When the reaction [C6H5N]H* + HfCl4 → [C6H5N]HfCl3* + HCl at a full inhibitor layer of aniline (bound by aniline → C6H6N* + H*; 1.4 per nm²) on dried amorphous SiO2, with strained, exposed Si and 1.4 free OH per nm² (1.45 nm² cell, gas at 10 Pa) is calculated with transition-state theory on optB88-vdW//r2SCAN+rVV10 (remark: not checked against measurements; from a constrained structure, not a true saddle; one patch of a glass that a learned potential made; the slab has a lower form; with estimated vibrations), the log10 of the net turnover frequency in s⁻¹ at 150 °C, neglecting competing reactions is -4.3, the log10 of the net turnover frequency in s⁻¹ at 250 °C, neglecting competing reactions is -3.3 and the log10 of the net turnover frequency in s⁻¹ at 350 °C, neglecting competing reactions is -2.9.
When a Zn atom (bonded to 4 O at 1.93 to 2.05 Å) (the highest in coupling of 3 such) in a-InZnO (In:Zn = 1:5) (quenched structure 2, no defects) is calculated with LAK on r2SCAN geometries (remark: such values missed their lab check; a learned potential made the glass; the sign means little, as η is near 1), the C_Q (e²qQ/h) of ⁶⁷Zn is 25.5 MHz.